First-principles data

Task: estimate the transition-state theory on rev-vdW-DF2//r2SCAN+rVV10 result for the reaction O-H* + AlCl3 → O-AlCl2* + HCl on methylated amorphous SiO2 (a model of SiOCH), with 2.8 Si-CH3 and 1.4 OH per nm² (1.45 nm² cell, gas at 10 Pa) (remark: this method missed its lab check on sticking probabilities; a lower path may exist; one patch of a glass that a learned potential made; the slab may have a lower form).
Answer: log10 of the net rate per site in s⁻¹, ignoring competing reactions (150 °C) 4.3, log10 of the net rate per site in s⁻¹, ignoring competing reactions (250 °C) 4.3, log10 of the net rate per site in s⁻¹, ignoring competing reactions (350 °C) 4.1 and log10 of the net rate per site in s⁻¹, ignoring competing reactions (450 °C) 3.8